Formula	Symmetry	Case	Method	Result
tetragonal CuBe2AlTe4 (110)	P-42m, no. 111	-	HSE06, with the vacuum from r²SCAN+rVV10	ionisation potential at the HSE06 level 5.42 eV; depth of the HSE06 conduction band minimum below the vacuum level 3.44 eV
cubic LuAuPb (100)	F-43m, no. 216	a different cut	r²SCAN+rVV10	γ_surf 1.5 J m-2
hexagonal La3TiSb5 (10-10)	P6_3/mcm, no. 193	-	r²SCAN+rVV10	γ_surf 0.8 J m-2
Pd3Au/Pt(111) at +2% strain, 250 °C	-	-	VASP (RPBE)	E_exch with layer 2 (minimum) 0.06 eV; energy change upon adsorption of CO -1.44 eV; νM–CO (atop) 440 1/cm; C–O stretching frequency of atop CO 2066 1/cm
CsCl-type RuGa (210)	-	-	DFT-PBE	γ_surf 2.0 J m-2
M'-LuTaO4	P2/c, no. 13	-	hybrid DFT (HSE06)	calculated Eg 5.8 eV
monoclinic BaGaO(BO3)	C2/c, no. 15	-	DFT (r2SCAN)	⟨γ⟩_Wulff 0.49 J m-2; Wulff area fraction of the main facet family 45 %; equilibrium morphology flatness 1.58; elongation of the crystal's equilibrium form 2.6; Wulff crystal sphericity 0.75; formation energy of a 5-nanometer particle -2.599 eV/atom
NaNi2As2	C2/m	-	DFT (r2SCAN)	atomic volume 16 A^3/atom